First-principles data

S substituting for Cl in a sheet of MnSn2O2Cl2 (1 in 10) was studied in r²SCAN+rVV10 (remark: not the ground state), where its total spin magnetic moment of the cell equals 24 μB and its largest local magnetic moment (spin contribution) equals 4.295 μB.
In substituting for Mo (site 3 of 3) in WMo3Se4Te4 (Pmm2) (1 in 6) was studied in rVV10 (remark: doubtful: the moment doesn't fit the electron count, so bands are partly filled on this k-mesh), where its total spin magnetic moment of the cell equals 0.635 μB and its largest local magnetic moment (spin contribution) equals 0.145 μB.
Within hybrid DFT (HSE06), P-site S (site 1 of 4) in triclinic CrSi4P4 (P1, no. 1) (on 1 of 16 sublattice sites) is found to have a total spin magnetic moment of the cell of 7.001 μB and a largest local magnetic moment (spin contribution) of 2.431 μB.
Within DFT (r2SCAN), Mn-site Mo in cubic TiMnRuAl (F-43m, no. 216) (on 1 of 8 sublattice sites) (remark: doubtful) is found to have a total spin magnetic moment of the cell of 22.56 μB.
A neutral Br vacancy in Cs2Rb2OBr2 (I4/mmm) (35-atom cell) was studied in DFT (r2SCAN), where its total spin magnetic moment of the cell equals 1 μB and its largest local magnetic moment (spin contribution) equals 0.013 μB.
Br-site Te in a sheet of LuOBr (12.5% Te doping) was studied in optPBE-vdW (remark: doubtful: the moment doesn't fit the electron count, so bands are partly filled on this k-mesh), where its total spin magnetic moment of the cell equals 0.778 μB and its largest local magnetic moment (spin contribution) equals 0.320 μB.
Within BEEF-vdW, S-site As (next to 2 Be) in orthorhombic BeHgZnS3 (Imm2, no. 44) (on 1 of 15 sublattice sites) is found to have a total spin magnetic moment of the cell of 0.999 μB and a largest local magnetic moment (spin contribution) of 0.210 μB.
Within r²SCAN+rVV10, Ga-site Si in rhombohedral In3GaTeSe3 (R3m, no. 160) (on 1 of 4 sublattice sites) (remark: doubtful: the moment doesn't fit the electron count, so bands are partly filled on this k-mesh) is found to have a total spin magnetic moment of the cell of 0.778 μB and a largest local magnetic moment (spin contribution) of 0.100 μB.
Within DFT (r2SCAN), In-site Ga (site 2 of 2) in rhombohedral ScIn2CrO6 (R3, no. 146) (on 1 of 8 sublattice sites) is found to have a total spin magnetic moment of the cell of 12 μB and a largest local magnetic moment (spin contribution) of 2.587 μB.
A neutral Te vacancy in LaTeO4F (C2/m) (28-atom cell) was studied in mTASK, where its total spin magnetic moment of the cell equals 2 μB and its largest local magnetic moment (spin contribution) equals 0.888 μB.
Within DFT (r2SCAN), O-site P in haydeeite (MgH6Cu3O6Cl2) (on 1 of 18 sublattice sites) is found to have a total spin magnetic moment of the cell of 8 μB and a largest local magnetic moment (spin contribution) of 0.704 μB.
Within DFT (r2SCAN), Ir substituting for Ge in ZrGeO4 (C2/c) (1 in 4) is found to have a total spin magnetic moment of the cell of 1 μB and a largest local magnetic moment (spin contribution) of 0.675 μB.
Within AM05, a neutral Y vacancy (next to 6 Sb) in cubic Y4Sb3Bi (Pm-3m, no. 221) (32-atom host supercell) (remark: doubtful) is found to have a total spin magnetic moment of the cell of 0.331 μB and a largest local magnetic moment (spin contribution) of 0.015 μB.
Within HSE06+D3(BJ), vanadium-site Te in 1T-VS2 (25% Te doping) is found to have a total spin magnetic moment of the cell of 3 μB and a largest local magnetic moment (spin contribution) of 1.453 μB.
Bi-site Sn in orthorhombic K2AgBi (Cmcm, no. 63) (on 1 of 8 sublattice sites) was studied in HSE12, where its total spin magnetic moment of the cell equals 1 μB and its largest local magnetic moment (spin contribution) equals 0.271 μB.
Within SCAN+rVV10, Y-site Hf in trigonal La2Y2Lu2O9 (P-3m1, no. 164) (on 1 of 6 sublattice sites) is found to have a total spin magnetic moment of the cell of 1 μB and a largest local magnetic moment (spin contribution) of 0.130 μB.
As substituting for Se (site 1 of 3) in Be2ZnSe3 (Cc) (1 in 18) was studied in DFT (r2SCAN), where its total spin magnetic moment of the cell equals 0.998 μB and its largest local magnetic moment (spin contribution) equals 0.255 μB.
Sb substituting for Te in Y2Se2Te (Immm) (1 in 7) was studied in vdW-DF-C09, where its total spin magnetic moment of the cell equals 1 μB and its largest local magnetic moment (spin contribution) equals 0.654 μB.
Within DFT (PBEsol), Ga-site Ru (site 1 of 2) in monoclinic In3Ga2Al3P8 (Cm, no. 8) (on 1 of 4 sublattice sites) (remark: doubtful) is found to have a total spin magnetic moment of the cell of 0.106 μB and a largest local magnetic moment (spin contribution) of 0.037 μB.
Bi substituting for Te in CdHg2SeTe2 (I-4m2) (1 in 10) was studied in DFT (r2SCAN) (remark: doubtful), where its total spin magnetic moment of the cell equals 0.500 μB and its largest local magnetic moment (spin contribution) equals 0.104 μB.
Within optB86b-vdW, Al-site Pt (6-fold site) in sillimanite (Al2SiO5) (on 1 of 8 sublattice sites) is found to have a total spin magnetic moment of the cell of 1 μB and a largest local magnetic moment (spin contribution) of 0.639 μB.
Within optPBE-vdW, vanadium-site Sn in cubic CsVCl6 (F-43m, no. 216) (on 1 of 4 sublattice sites) (remark: doubtful) is found to have a total spin magnetic moment of the cell of 0.499 μB and a largest local magnetic moment (spin contribution) of 0.041 μB.
Within DFT (r2SCAN), P-site Ge in monoclinic Ca4PBr5 (C2/m, no. 12) (on 1 of 4 sublattice sites) is found to have a total spin magnetic moment of the cell of 1 μB and a largest local magnetic moment (spin contribution) of 0.414 μB.
O-site F (site 1 of 3) in trigonal Ba5Co5O14 (P-3m1, no. 164) (on 1 of 14 sublattice sites) was studied in DFT (PBEsol), where its total spin magnetic moment of the cell equals 10 μB and its largest local magnetic moment (spin contribution) equals 2.582 μB.
A neutral Cr vacancy (site 2 of 2) in tetragonal SrCaCr2O8 (I-4m2, no. 119) (36-atom host supercell) was studied in DFT (PBEsol), where its total spin magnetic moment of the cell equals 6 μB and its largest local magnetic moment (spin contribution) equals 1.362 μB.
Pb-site In in cubic CaPbF6 (Fm-3m, no. 225) (on 1 of 4 sublattice sites) was studied in DFT (PBEsol), where its total spin magnetic moment of the cell equals 1 μB and its largest local magnetic moment (spin contribution) equals 0.129 μB.
Within r²SCAN+D3(BJ)-ATM, Zn-site Au (site 2 of 4) in trigonal HgZn2SeTe2 (P3m1, no. 156) (on 1 of 12 sublattice sites) (remark: doubtful: the moment doesn't fit the electron count, so bands are partly filled on this k-mesh) is found to have a total spin magnetic moment of the cell of 0.554 μB and a largest local magnetic moment (spin contribution) of 0.046 μB.
A neutral S vacancy (site 1 of 3) in hexagonal Gd3CuSnS7 (P6_3, no. 173) (24-atom host supercell) was studied in DFT (PBEsol), where its total spin magnetic moment of the cell equals 42 μB and its largest local magnetic moment (spin contribution) equals 6.920 μB.
O-site N in rhombohedral Li8PtO6 (R-3, no. 148) (4.17% N doping) was studied in DFT (r2SCAN), where its total spin magnetic moment of the cell equals 1 μB and its largest local magnetic moment (spin contribution) equals 0.601 μB.
Ge-site Nb in stannite Cu2ZnGeTe4 (on 1 of 5 sublattice sites) was studied in r²SCAN+rVV10, where its total spin magnetic moment of the cell equals 1 μB and its largest local magnetic moment (spin contribution) equals 0.850 μB.
Within hybrid DFT (HSE06), Ni-site Ga in hexagonal Nb3NiS6 (P6_322, no. 182) (on 1 of 4 sublattice sites) is found to have a total spin magnetic moment of the cell of 5.341 μB and a largest local magnetic moment (spin contribution) of 1.472 μB.
O-site P (site 3 of 6) in monoclinic Bi2S3O12 (C2/c, no. 15) (on 1 of 24 sublattice sites) was studied in r²SCAN+rVV10, where its total spin magnetic moment of the cell equals 1 μB and its largest local magnetic moment (spin contribution) equals 0.419 μB.